First-principles data

compound, system, theory, result
fourth transition state in the aqueous cleavage of the Si-N bond of Si(NH2)3-NHSiH3 (a cluster model of silicon nitride) by water (helped by NH4⁺), "3 further explicit waters, etchant at 1 mol/L, associative path; at this point: H transfer", ωB97M-V/SMD//B3LYP-D4, Wiberg index of the scissile Si–N bond to the leaving group 0.56; intrinsic atomic orbital (IAO) charge on the Si center 1.71 e; leaving N atom charge (IAO) -1.05 e
the third intermediate in the aqueous cleavage of the Si-N bond of Si(NH2)3-NHSiH3 (a cluster model of silicon nitride) by H2SO4, "3 further explicit waters, etchant at 1 mol/L, its parts already together, associative path; at this point: adduct", ωB97M-V/SMD//B3LYP-D4, Wiberg index of the scissile Si–N bond to the leaving group 0.82; intrinsic atomic orbital (IAO) charge on the Si center 1.76 e; leaving N atom charge (IAO) -1.18 e; WBI of the newly formed Si–O bond 0.80
the second intermediate in the aqueous cleavage of the Si-N bond of Si(NH2)3-N(CH3)SiH3 (a cluster model of SiCN) by HF, "3 further explicit waters, etchant at 1 mol/L, associative path; at this point: adduct", ωB97M-V/SMD//B3LYP-D4, Wiberg index of the scissile Si–N bond to the leaving group 0.54; intrinsic atomic orbital (IAO) charge on the Si center 1.76 e; leaving N atom charge (IAO) -0.84 e; WBI of the newly formed Si–F bond 0.47
second intermediate in the aqueous cleavage of the Si-N bond of Si(OH)2-NH in the ring Si(OH)2NH(SiH2NH)2 (a cluster model of silicon nitride) by HF with H3O⁺, "3 further explicit waters, etchant at 1 mol/L, its parts already together, associative path; at this point: adduct", ωB97M-V/SMD//B3LYP-D4, Wiberg index of the scissile Si–N bond to the leaving group 0.42; intrinsic atomic orbital (IAO) charge on the Si center 1.88 e; leaving N atom charge (IAO) -0.95 e; WBI of the newly formed Si–F bond 0.53
the first intermediate in the aqueous cleavage of the Si-N bond of SiF3-NHSiH3 (a cluster model of silicon nitride) by water (helped by NH3), "3 further explicit waters, etchant at 1 mol/L, associative path; at this point: adduct", ωB97M-V/SMD//B3LYP-D4, Wiberg index of the scissile Si–N bond to the leaving group 0.79; intrinsic atomic orbital (IAO) charge on the Si center 1.98 e; leaving N atom charge (IAO) -1.20 e; WBI of the newly formed Si–O bond 0.42
fourth intermediate in the aqueous cleavage of the Si-N bond of Si(NH2)2F-NHSiH3 (a cluster model of silicon nitride) by HF with H3O⁺, "3 further explicit waters, etchant at 1 mol/L, its parts already together, associative path; at this point: adduct", ωB97M-V/SMD//B3LYP-D4, Wiberg index of the scissile Si–N bond to the leaving group 0.47; intrinsic atomic orbital (IAO) charge on the Si center 1.86 e; leaving N atom charge (IAO) -0.93 e; WBI of the newly formed Si–O bond 0.60
first intermediate in the aqueous cleavage of the Si-N bond of Si(NH2)3-N(SiH3)2 (a cluster model of silicon nitride) by water (helped by NH4⁺), "3 further explicit waters, etchant at 1 mol/L, associative path; at this point: adduct", ωB97M-V/SMD//B3LYP-D4, Wiberg index of the scissile Si–N bond to the leaving group 0.65; intrinsic atomic orbital (IAO) charge on the Si center 1.70 e; leaving N atom charge (IAO) -1.33 e; WBI of the newly formed Si–O bond 0.55
fifth intermediate in the aqueous cleavage of the Si-N bond of Si(NH2)3-N(CH3)SiH3 (a cluster model of SiCN) by HF with H3O⁺, "3 further explicit waters, etchant at 1 mol/L, its parts already together, associative path; at this point: adduct", ωB97M-V/SMD//B3LYP-D4, Wiberg index of the scissile Si–N bond to the leaving group 0.42; intrinsic atomic orbital (IAO) charge on the Si center 1.76 e; leaving N atom charge (IAO) -0.76 e